Calculated properties

Task: estimate the r²SCAN result for a Zn atom (with a share of the trapped electrons; neighbours O at 1.98, 1.99 and 2.05 Å; nearest metal Ga at 2.51 Å; 1.45 Å from the defect) at an O vacancy (charge 0; the missing O was bonded to 2 Ga and 1 Zn; nearest metals Ga at 1.4 Å, Zn at 1.4 Å, Ga at 2.1 Å, Zn at 3.5 Å and Zn at 3.6 Å) in non-crystalline InGaZnO$_4$ formed by cooling at 3 kelvin per picosecond (remark: such values missed their lab check; a learned potential made the glass).
Answer: ⁶⁷Zn quadrupole coupling constant (C_Q) -11.7 MHz and quadrupolar asymmetry 0.60